[r2SCAN+D4] ZnMoO4 (P2/c): min. optical phonon freq. = 95 1/cm, frequency of the highest optical mode at the Γ point (LO–TO splitting included) = 903 1/cm, summed width of the hyperbolic frequency windows = 612 1/cm
[r2SCAN+rVV10] Al2O2(C4O4) (C2/m): min. optical phonon freq. = 146 1/cm, frequency of the highest optical mode at the Γ point (LO–TO splitting included) = 1833 1/cm, summed width of the hyperbolic frequency windows = 443 1/cm, frequency of the softest polar mode = 340 1/cm
[r2SCAN+rVV10] (H3O)UVO6 (P21/c): min. optical phonon freq. = 58 1/cm, frequency of the highest optical mode at the Γ point (LO–TO splitting included) = 3344 1/cm
[r2SCAN+rVV10] PbI2 (R3m): min. optical phonon freq. = 58 1/cm, frequency of the highest phonon mode = 133 1/cm
[r2SCAN+rVV10] K4HfTe3Cl2 (C2/m): min. optical phonon freq. = 16 1/cm, frequency of the highest optical mode at the Γ point (LO–TO splitting included) = 213 1/cm
[r2SCAN+rVV10] Na2O2 (P-62m): min. optical phonon freq. = 169 1/cm, frequency of the highest optical mode at the Γ point (LO–TO splitting included) = 866 1/cm, vibrational frequency of sodium moving in phase with its own copies = 238 1/cm
[r2SCAN+rVV10] NbO2F (Cc): min. optical phonon freq. = 74 1/cm, frequency of the highest optical mode at the Γ point (LO–TO splitting included) = 973 1/cm, summed width of the hyperbolic frequency windows = 800 1/cm
[r2SCAN+rVV10] SrRhIO6 (P312): min. optical phonon freq. = 134 1/cm, frequency of the highest optical mode at the Γ point (LO–TO splitting included) = 702 1/cm, summed width of the hyperbolic frequency windows = 225 1/cm
[r2SCAN+rVV10] Li3BN2 (C2/c): min. optical phonon freq. = 139 1/cm, frequency of the highest optical mode at the Γ point (LO–TO splitting included) = 1834 1/cm, summed width of the hyperbolic frequency windows = 476 1/cm
[r2SCAN+rVV10] ScTaS4 (P2/c): min. optical phonon freq. = 31 1/cm, frequency of the highest optical mode at the Γ point (LO–TO splitting included) = 390 1/cm
[r2SCAN+rVV10] Hf2ClF7 (Pm): min. optical phonon freq. = 50 1/cm, frequency of the highest optical mode at the Γ point (LO–TO splitting included) = 663 1/cm, summed width of the hyperbolic frequency windows = 310 1/cm, frequency of the softest polar mode = 97 1/cm
[r2SCAN+rVV10] NaOH·2H2O (Cm): min. optical phonon freq. = 88 1/cm, frequency of the highest optical mode at the Γ point (LO–TO splitting included) = 3768 1/cm, vibrational frequency of sodium moving in phase with its own copies = 185 1/cm